Simulation summary

a-InGaZnO₄ obtained at a quenching rate of 3 K ps⁻¹, O atom (bonded to 1 In, 1 Ga and 1 Zn; 3.03 Å from the defect) at an O vacancy holding two H (charge +2; as one H on metal and a hydroxyl; the missing O was bonded to 1 In, 1 Ga and 2 Zn; nearest metals Ga at 1.9 Å, Zn at 2.1 Å, Zn at 2.5 Å, In at 2.6 Å and Ga at 3.5 Å)
functional: r2SCAN
remark: not checked against measurements; a learned potential made the glass; includes a lasting rearrangement of the glass; without the cell's charged background, about 0.2 eV higher per unit of positive charge; with the core hole its sign may differ
O 1s XPS binding energy shift (initial-state approximation) referenced to the mean of all O sites in the defect-free film: 0.49 eV
initial-state ΔBE(O 1s) vs. the same atom without the defect: 0.18 eV